DFT results

With HSE06, we obtain for Al3InSb2As2 (Amm2) an aggregate compressional wave velocity VP of 4.868 km s⁻¹, a vt (polycrystal) of 2.764 km s⁻¹ and an elastic-constant Debye temperature TD of 303.7 K.
With PET-OMat-S (machine-learned potential), we obtain for Fe2CoSn (F-43m) an aggregate compressional wave velocity VP of 5.068 km s⁻¹, a vt (polycrystal) of 2.722 km s⁻¹ and an elastic-constant Debye temperature TD of 381.9 K.
Calculations on ordered Al0.5Ga1.5Te3 (P1) with r²SCAN yield an aggregate compressional wave velocity VP of 3.063 km s⁻¹, a vt (polycrystal) of 1.811 km s⁻¹ and an elastic-constant Debye temperature TD of 187.3 K.
Calculations on Al2MgSe2S2 (P2) with PBEsol yield an aggregate compressional wave velocity VP of 4.840 km s⁻¹, a vt (polycrystal) of 2.583 km s⁻¹ and an elastic-constant Debye temperature TD of 301.6 K.